Computed values

At the r²SCAN level, La₂RhZn₄Ga₃ (space group P4̄m2, no. 115) shows a reflectance (450 nm) of 52 %, a reflectance (550 nm) of 57 %, a reflectance (633 nm) of 60 % and a reflectance (650 nm) of 61 %.